Simulation summary

Within DFT (r2SCAN), a neutral Au interstitial in Yb5Au3 in I4/mcm (32-atom cell) is found to have a maximum atomic displacement in the host lattice of 0.928 Å.